{"compound": "1T-hafnium(IV) sulfide", "method": "PBE+D3(BJ)", "mean atomic volume [Å^3/atom]": 21.6}